Simulation summary

r2SCAN+rVV10 run on Br2 adsorbed on bare TiSi2(001), Strukturbericht type C54, coverage 0.64 per nm², reacted: split into 2 × Br (on Ti), 1 Br-Br bond opened (remark: the thin slab distorts; the surface is metastable, as it has a lower form) finished: shortest Br_ads–Ti_surf bond distance = 2.42 Å
r2SCAN+rVV10 run on SiBr4 adsorbed on hydroxylated anatase TiO2(001), with 4.7 terminal OH per nm², coverage 0.78 per nm², intact (remark: the real surface's reconstruction is left out) finished: shortest Br_ads–Ti_surf bond distance = 2.63 Å, shortest Si_ads–O_surf bond distance = 1.65 Å, shortest O-H···Br hydrogen bond length, from surface H to acceptor Br = 2.43 Å, largest Δd(Br-Si) on adsorption = 0.393 Å
vdW-DF2 run on Br2/TiN(100) adsorption system with a bare substrate, coverage 0.86 per nm², reacted: split into 2 × Br (on Ti), 1 Br-Br bond opened finished: shortest Br_ads–Ti_surf bond distance = 2.54 Å
rev-vdW-DF2 run on surface-bound CH3Br on (210)-oriented TiSi (silicon termination, axial lengths b < c < a) finished: smallest bond length between Br of the adsorbate and Ti of the surface = 2.68 Å, intramolecular C–H bond length of the adsorbed species = 1.09 Å, intramolecular C–Br bond length of the adsorbed species = 1.99 Å